Pr-doped m-ZrO2 (P21/c), 18.8 cat% Pr, with 4.69% compensating O vacancies, 0 GPa, Zr26Pr6O61 quasirandom supercell, single configuration | r²SCAN+rVV10 | mean atomic charge of Pr from Bader analysis: 2.21 e | mean atomic charge of Zr from Bader analysis: 2.67 e | mean atomic charge of O from Bader analysis: -1.35 e